LDA+U predicts that C₈FeO₈Os in #12 (remark: doubtful: it includes the strain energy of another functional's geometry) has an excess enthalpy over a mechanical mixture of Ibam OsC₄O₄ and Ibam FeC₄O₄ of -11.02 meV per atom.